First-principles data

Q: What does RPBE on rescaled r²SCAN geometries give for cleavage fracture on (110) planes in CuAl2 (copper dialuminide) (space group I4/mcm) (C16 type, interplanar gap 1.35 Å at the cut, outermost layers holding 1 and 2 Al atoms per cell on the two faces) (remark: not checked against measurements)?
A: The relaxed work of separation (both faces together, in the 1×1 cell) is 1.999 J/m², the rigid work of separation (both faces together, unrelaxed) is 2.09 J/m² and the peak traction (in rigid separation, estimated at r2SCAN's peak opening) is 14.5 GPa.